{"compound": "Tl3VO4", "space_group": "R3m, no. 160", "method": "DFT-r2SCAN", "ΔHf [eV/atom]": -1.7}
{"compound": "MgBeC", "space_group": "P4/nmm", "method": "r²SCAN+rVV10", "ΔHf [eV/atom]": 0.2}
{"compound": "Ca7N", "space_group": "C2/m, no. 12", "method": "r²SCAN+rVV10", "ΔHf [eV/atom]": -0.3}
{"compound": "Li2GeS3", "space_group": "Cmc21, no. 36", "method": "r²SCAN+rVV10", "ΔHf [eV/atom]": -1.0}
{"compound": "CsC2N2I3", "space_group": "Pmmn", "method": "r²SCAN+rVV10", "ΔHf [eV/atom]": 0.0}
{"compound": "Cs3Pd(CN)3", "space_group": "P-62m, no. 189", "method": "DFT-r2SCAN", "ΔHf [eV/atom]": -0.4}
{"compound": "LiGeReO6", "space_group": "P312, no. 149", "method": "DFT-r2SCAN", "ΔHf [eV/atom]": -1.7}
{"compound": "KCuWS4", "space_group": "I-4, no. 82", "method": "DFT-r2SCAN", "ΔHf [eV/atom]": -0.9}
{"compound": "CuCd2InSe4", "space_group": "I-42m, no. 121", "method": "r²SCAN+rVV10", "ΔHf [eV/atom]": -0.6}
{"compound": "MnAlCl5", "space_group": "C2/c, no. 15", "method": "r²SCAN+U", "ΔHf [eV/atom]": -1.7}
{"compound": "NaLaCdF6", "space_group": "P3, no. 143", "method": "DFT-HSE06", "ΔHf [eV/atom]": -3.3}
{"compound": "Na3FeF6", "space_group": "P21/c", "method": "DFT-PBE", "ΔHf [eV/atom]": -2.6}
{"compound": "Na3Al2Sn2Bi", "space_group": "Cmc21, no. 36", "method": "r²SCAN+rVV10", "ΔHf [eV/atom]": -0.2}
{"compound": "Th2Ni7", "space_group": "R-3m, no. 166", "method": "DFT-r2SCAN", "ΔHf [eV/atom]": -0.4}
{"compound": "Y2MnPd3Si4", "space_group": "P-4m2, no. 115", "method": "DFT-r2SCAN", "ΔHf [eV/atom]": -0.9}
{"compound": "Ir2NbAl", "space_group": "Fm-3m, no. 225", "method": "DFT-PBE", "ΔHf [eV/atom]": -0.5}
{"compound": "Li2HgSI2", "space_group": "Cmc21", "method": "r²SCAN+rVV10", "ΔHf [eV/atom]": -1.0}
{"compound": "UO2(OH)2·2H2O", "space_group": "P21/c, no. 14", "method": "r²SCAN+rVV10", "ΔHf [eV/atom]": -1.7}
{"compound": "Ni2H", "space_group": "P-3m1", "lab value": "NiH0.5 (alloy): formation enthalpy -2.2 kJ/mol (298 K, calorimetry)", "method": "DFT-r2SCAN", "ΔHf [eV/atom]": 0.0}
{"compound": "TiTaO4", "space_group": "C2/m, no. 12", "method": "r²SCAN+U", "ΔHf [eV/atom]": -3.2}
{"compound": "TbAsS", "space_group": "Pnma, no. 62", "method": "DFT-PBE", "ΔHf [eV/atom]": -1.6}
{"compound": "BiMgO2Cl", "space_group": "P4mm, no. 99", "method": "r²SCAN+rVV10", "ΔHf [eV/atom]": -2.1}
{"compound": "KNaF2", "space_group": "Fd-3m, no. 227", "method": "r²SCAN+rVV10", "ΔHf [eV/atom]": -2.9}
{"compound": "ScTaC2", "space_group": "P63/mmc, no. 194", "method": "DFT-r2SCAN", "ΔHf [eV/atom]": -0.7}
{"compound": "CsTaB2O6", "space_group": "P-1, no. 2", "method": "DFT-r2SCAN", "ΔHf [eV/atom]": -2.7}
{"compound": "InO(OH)", "space_group": "Pmn21, no. 31", "method": "r²SCAN+rVV10", "ΔHf [eV/atom]": -1.6}
{"compound": "NaTlBaO3", "space_group": "C2/c, no. 15", "method": "r²SCAN+rVV10", "ΔHf [eV/atom]": -1.8}
{"compound": "Mn3Cu3GeAs2", "space_group": "Pmmn, no. 59", "method": "DFT-r2SCAN", "ΔHf [eV/atom]": -0.2}
{"compound": "Cs4Cr6S7", "space_group": "P-6m2, no. 187", "method": "r²SCAN+rVV10", "ΔHf [eV/atom]": -1.0}
{"compound": "Ba3CrTe4Br", "space_group": "I4/mcm, no. 140", "method": "DFT-PBE", "ΔHf [eV/atom]": -1.3}
{"compound": "Ra2AcSbO6", "space_group": "R-3, no. 148", "method": "r²SCANh", "ΔHf [eV/atom]": -2.8}
{"compound": "Ba2CrPaO6", "space_group": "P4/mbm, no. 127", "method": "DFT-r2SCAN", "ΔHf [eV/atom]": -3.3}